Computed values

Compound, Symmetry, Case, Theory, Remark, Result
"amorphous mixed oxide of indium, gallium and zinc in the atomic proportions 2:1:3", -, "H atom (neighbours Zn at 1.70 Å (which has 3 O), Zn at 1.80 Å (4 O); nearest O at 2.60 and 2.61 Å; H at 1.62 Å) at two interstitial H from a split H2 (charge 0; as one H on metal and a hydroxyl; the metals nearest to either H are Zn at 1.7 Å, Zn at 1.8 Å, Zn at 2.2 Å, In at 2.6 Å and In at 2.8 Å)", r²SCAN, "such values missed their lab check, which had only other elements; a learned potential made the glass", ²H NMR quadrupolar coupling parameter C_Q 0.049 MHz; EFG tensor asymmetry 0.36
2H-WS2 (P63/mmc) with Mn on 4.17% of the W sites (7.7×10²⁰ cm⁻³), -, "bulk layered crystal, periodic array of neutral dopants, at the undoped r2SCAN+rVV10 lattice, site symmetry mm2, no spin-orbit coupling", r2SCAN on r2SCAN+rVV10 geometries, "not checked against measurements; another form is close in energy, and other methods may prefer it; one dopant per cell can't show mixed charge states", number of itinerant carriers in the host bands per dopant 0.00
a Si dangling bond (backed by three Si) with added S near the interface of SiO2 on Si0.75Ge0.25(001) strained to Si, -, 0.8 Å into the Si0.75Ge0.25 from interface 2, HISS, "one site in one model; the site was built around H, so may be tight; a lower structure may be missing; the passivant also bonds to other atoms; the defect moves or rebonds away from this site; a nearby site is lower; not checked against measurements", "E_b(S) at constant q = 0 (vs. free S atom, E_b > 0 means bound) 3.83 eV; binding energy with respect to free atomic sulfur for a mid-gap Fermi level in Si0.75Ge0.25 (positive means favourable) 3.83 eV; E_b vs. free S atom (E_F = E_c of Si0.75Ge0.25, > 0 if bound) 3.66 eV"
"fluorinated monoclinic ZrO2(001), with 7.5 bridging F per nm², after replacing 2.8 O per nm² by 2 F each", -, "reaction O(surface) + F2(g) → 2 F(surface) + 1/2 O2(g), 1.07 nm² cell", rev-vdW-DF2//r2SCAN+rVV10, "not checked against measurements; a rebuilt layer, which a real surface needn't reach", mean reaction energy between zero coverage and this coverage -4.54 eV
the reaction Rh(acac)(cod)(g) + 21/2 O3(g) → Rh(s) + 11 CO2(g) + 2 CO(g) + 19/2 H2O(g), -, "acac: acetylacetonate, cod: 1,5-cyclooctadiene", RPBE//rev-vdW-DF2, "this method missed its lab check, putting depositions too far uphill", "reaction energy (electronic) -77.93 eV; Δ_rG at 200 °C, p_i = 1 bar for every gas -85.48 eV; Δ_rG at 300 °C, p_i = 1 bar for every gas -87.09 eV; Δ_rG at 400 °C, p_i = 1 bar for every gas -88.69 eV"
c-BP, -, "Mo_B center, neutral charge state, 1 unpaired electron, defect concentration 1 × 10²⁰ cm⁻³", r2SCAN + T-matrix and Boltzmann transport, "this method missed its lab check; leaves out scattering by the defect's spin or reorientation; rough, as its electronic state depends on the k-points", mean phonon-defect scattering rate at 1.5 THz (mass perturbation only) 0.30 ns⁻¹; mean phonon-defect scattering rate at 2 THz (mass perturbation only) 1.1 ns⁻¹; mean phonon-defect scattering rate at 3 THz (mass perturbation only) 9.5 ns⁻¹; mean phonon-defect scattering rate at 4 THz (mass perturbation only) 84 ns⁻¹; mean phonon-defect scattering rate at 6 THz (mass perturbation only) 180 ns⁻¹; mean phonon-defect scattering rate at 8 THz (mass perturbation only) 80 ns⁻¹
HfN, #225, "free-standing 0.64 nm thick (110) film, conduction along [1-10] at 300 K, 4 atomic planes thick", RPBE on rescaled r2SCAN geometries, not checked against measurements; functionals differ widely on its moments; another spin state competes, Sharvin conductance per unit width with E_F shifted by -0.2 eV 6.22 G₀/nm; Sharvin conductance per unit width with E_F shifted by -0.1 eV 6.00 G₀/nm; Sharvin conductance per unit width with E_F shifted by +0.1 eV 6.91 G₀/nm; Sharvin conductance per unit width with E_F shifted by +0.2 eV 7.73 G₀/nm
gas-phase dissociative ionization e⁻ + Ru(CO)2(tBu-dad) → Ru(CO)(tBu-dad) + CO⁺ + 2 e⁻, -, "tBu-dad: 1,4-di-tert-butyl-1,4-diazabutadiene", PBE0-D3(BJ)//ωB97X-D3(BJ), not checked against measurements; a ground state's spin is unsure, reaction threshold energy from thermochemistry at 0 K 16.03 eV
solid Pb(C12H20P)2 (C12H20P has SMILES CC(C)(C)c1ccc(C(C)(C)C)[p-]1), -, "disordered molecular crystal modeled as ordered, space group P21/c, 8 formula units in the primitive cell", r2SCAN-D4//rev-vdW-DF2, the same calculation in rev-vdW-DF2 missed its lab check on differences between like compounds, electronic sublimation energy (no vibrational corrections) 122.5 kJ mol⁻¹; approximate solid-to-gas enthalpy change at 298 K (static energy change − 2RT) 117.5 kJ mol⁻¹; dispersion component (D4) of the static energy of sublimation 92.8 kJ mol⁻¹
4H-SiC, P63mc, "Cl on C's site next to Ti on Si's site, 4H polytype, charge +1, spin 1, on the quasi-cubic site of C and the quasi-cubic site of Si, about Cs symmetry, nucleus: Si with 4 C at 1.87 to 1.90 Å, 4.8 Å from the atom with the most spin, mean of 2 alike", PBEsol on HSE06 geometries, the ground state is unsure; the isotropic part lacks core polarization, A_iso(²⁹Si) -17.3 MHz; anisotropic ²⁹Si hyperfine constant b (A∥ = a + 2b) -0.72 MHz
initially clean GaAs(110) with 2.2 adsorbed HBr molecules per nm², -, "reaction HBr(g) → HBr(surface, split or whole), 1.35 nm² surface cell", HSE06//r2SCAN+rVV10, r2SCAN+rVV10 missed its lab check on metals, mean reaction energy between zero coverage and this coverage -1.29 eV; ΔE_r averaged over the coverage interval starting at 0.7 nm⁻² and ending at this coverage -1.34 eV
"Ga2O3 (monolayer, structure type α-In2Se3)", -, "in a form with sixfold metals and the middle anion off-centre, on its own relaxed lattice", r2SCAN+rVV10, not checked against measurements, total energy minus that of the polar structure 40.45 meV per 5-atom cell